DFT results

ZrS2Br2 (C2/m), two-dimensional structure, 3 layers thick by HSE06+D3 -> average nearest-neighbour interatomic distance 2.417 Å, geometric thickness (center to center of the outermost atoms) 17.39 Å, avg. interlayer spacing 6.725 Å
HfZr4C5 (I4/mmm), (110) surface, 4.7 Å film by r²SCAN -> average nearest-neighbour interatomic distance 2.203 Å, distance between the top and bottom atomic planes of the slab 2.228 Å, minimum atomic pair distance r_min 2.180 Å
Mo4VSi3(101) surface (I4/mcm), 10.7 Å thick layer by r²SCAN -> average nearest-neighbour interatomic distance 2.508 Å, distance between the top and bottom atomic planes of the slab 9.519 Å, minimum atomic pair distance r_min 2.414 Å
PtSrO3(110) surface (Cmcm), 12.2 Å thick layer by r²SCAN -> average nearest-neighbour interatomic distance 2.071 Å, distance between the top and bottom atomic planes of the slab 11.44 Å, minimum atomic pair distance r_min 1.877 Å
Mn2NbTa3(110) surface (P4/mmm), 8.7 Å thick layer by r²SCAN -> average nearest-neighbour interatomic distance 2.581 Å, distance between the top and bottom atomic planes of the slab 6.841 Å, minimum atomic pair distance r_min 2.457 Å
Ti4TaFe5 (P4/mmm), (110) surface, 4.2 Å film by GGA-PBEsol -> average nearest-neighbour interatomic distance 2.367 Å, distance between the top and bottom atomic planes of the slab 2.181 Å, minimum atomic pair distance r_min 2.341 Å
Ti2Au3 (P4/nmm), (100) surface, 6.7 Å film by GGA-PBEsol -> average nearest-neighbour interatomic distance 2.664 Å, distance between the top and bottom atomic planes of the slab 5.053 Å, minimum atomic pair distance r_min 2.624 Å
RbCl2(100) surface (I4/mmm), 11.2 Å thick layer by HSE -> average nearest-neighbour interatomic distance 2.669 Å, distance between the top and bottom atomic planes of the slab 8.907 Å, minimum atomic pair distance r_min 2.047 Å
Al2Cu2Ni, (0001) slab, ~10 Å thick, indexed on the ordered crystal's axes, outermost Al replaced by In by GGA-PBEsol -> average nearest-neighbour interatomic distance 2.551 Å, geometric thickness (center to center of the outermost atoms) 8.608 Å, minimum distance d_min from a substitution site to any atom in the rest of the slab 2.843 Å
Pb2Lu(101) surface (I4/mmm), 7.3 Å thick layer by r²SCAN -> average nearest-neighbour interatomic distance 3.170 Å, distance between the top and bottom atomic planes of the slab 5.487 Å, minimum atomic pair distance r_min 3.139 Å
Pd3Mo(11-20) surface (R-3m), 6.9 Å thick layer by r²SCAN -> average nearest-neighbour interatomic distance 2.626 Å, distance between the top and bottom atomic planes of the slab 5.421 Å, minimum atomic pair distance r_min 2.504 Å
Zn3Cu2Au4, (001) slab, ~12 Å thick, indexed on the ordered crystal's axes, outermost Au replaced by Cd by GGA-PBEsol -> average nearest-neighbour interatomic distance 2.608 Å, geometric thickness (center to center of the outermost atoms) 10.16 Å, minimum distance d_min from a substitution site to any atom in the rest of the slab 2.705 Å
PtCaAs(110) surface (Pmc21), 11.7 Å thick layer by r²SCAN -> average nearest-neighbour interatomic distance 2.566 Å, distance between the top and bottom atomic planes of the slab 10.57 Å, minimum atomic pair distance r_min 2.353 Å
CuNiScMg(110) surface (F-43m), 6.6 Å thick layer by r²SCAN -> average nearest-neighbour interatomic distance 2.604 Å, distance between the top and bottom atomic planes of the slab 4.562 Å, minimum atomic pair distance r_min 2.494 Å
Al2CoRh(110) surface (Fm-3m), 12.3 Å thick layer by r²SCAN -> average nearest-neighbour interatomic distance 2.472 Å, distance between the top and bottom atomic planes of the slab 10.46 Å, minimum atomic pair distance r_min 2.406 Å
La2GeI2 (R-3m), two-dimensional structure, 2 layers thick by HSE06+D3 -> average nearest-neighbour interatomic distance 3.165 Å, geometric thickness (center to center of the outermost atoms) 18.44 Å, avg. interlayer spacing 11.00 Å
TiGeO4(100) surface (I-4m2), 5.6 Å thick layer by r²SCAN -> average nearest-neighbour interatomic distance 1.823 Å, distance between the top and bottom atomic planes of the slab 4.486 Å, minimum atomic pair distance r_min 1.750 Å
SnSi3C2Ge2 (P3m1), (11-20) surface, 7.2 Å film by r²SCAN -> average nearest-neighbour interatomic distance 2.070 Å, distance between the top and bottom atomic planes of the slab 6.711 Å, minimum atomic pair distance r_min 1.773 Å
AuSbS2(010) surface (P-1), 11.6 Å thick layer by r²SCAN -> average nearest-neighbour interatomic distance 2.327 Å, distance between the top and bottom atomic planes of the slab 9.864 Å, minimum atomic pair distance r_min 2.298 Å
Ni2Co3Fe2, (100) slab, ~8 Å thick, indexed on the ordered crystal's axes, outermost Fe replaced by Cu by GGA-PBEsol -> average nearest-neighbour interatomic distance 2.393 Å, geometric thickness (center to center of the outermost atoms) 6.995 Å, minimum distance d_min from a substitution site to any atom in the rest of the slab 2.423 Å
AuCuCs2I6(100) surface (I4/mmm), 16.1 Å thick layer by HSE -> average nearest-neighbour interatomic distance 2.885 Å, distance between the top and bottom atomic planes of the slab 16.27 Å, minimum atomic pair distance r_min 2.437 Å
Au5Ti3(110) surface (P4/mmm), 12.0 Å thick layer by r²SCAN -> average nearest-neighbour interatomic distance 2.744 Å, distance between the top and bottom atomic planes of the slab 9.962 Å, minimum atomic pair distance r_min 2.699 Å
PdGaF6 (P-1), (010) surface, 7.5 Å film by r²SCAN -> average nearest-neighbour interatomic distance 1.890 Å, distance between the top and bottom atomic planes of the slab 7.018 Å, minimum atomic pair distance r_min 1.749 Å
Zn4ZrHf, (100) slab, thickness ≈ 8 Å, indexed as {11-20} in the underlying hexagonal cell, Hg substituted for the outermost Zn by GGA-PBEsol -> average nearest-neighbour interatomic distance 2.673 Å, geometric thickness (center to center of the outermost atoms) 7.511 Å, minimum distance d_min from a substitution site to any atom in the rest of the slab 2.885 Å